{"compound": "the gas-phase dissociative electron attachment e⁻ + CoCp(CO)(NCMe) → CoCp(NCMe)⁻ + CO", "system": "NCMe: acetonitrile", "method": "ωB97M-V//ωB97X-D3(BJ)", "remark": "not checked against measurements; a ground state's spin is unsure", "0 K thermochemical threshold energy [eV]": -0.07}
{"compound": "cubic gallium monophosphide", "space_group": "F-43m, #216", "system": "C_P substitutional defect at a 30° Shockley partial with Ga core, Burgers vector 1/6⟨112⟩, line along ⟨110⟩, glide plane (111), core structure: glide set, with its core atoms paired along the line, one defect per 15.4 Å of line", "method": "HSE06 on r2SCAN geometries", "remark": "the same calculation in r2SCAN missed its lab check in Si; includes the potential of a charged line, which depends on the cell", "E_b to the dislocation (E_b > 0 attractive), E_F − E_VBM = 0.71 eV [eV]": 0.90, "E_b to the dislocation (E_b > 0 attractive), E_F − E_VBM = 1.96 eV [eV]": 0.09}
{"compound": "Ag diffusion along the symmetric tilt grain boundary of hcp Ru with boundary plane (10-11) and tilt axis [1-210]", "method": "GGA-PBEsol", "remark": "the same calculation in r2SCAN missed its lab check", "energy of substitutional Ag above the most favourable Ag configuration there [eV]": 0.00, "energy of the Ag_Ru–V_Ru pair relative to the most stable Ag state there [eV]": 1.64}
{"compound": "Ta on the Si site at the (114)[1-10] symmetric tilt grain boundary in C11b WSi2", "system": "1 solute atom per 0.82 nm²", "method": "RPBE", "remark": "not checked against measurements", "ΔE_seg for the lowest-energy segregation site, bulk WSi2 substitutional reference (negative = attractive) [eV]": -1.96}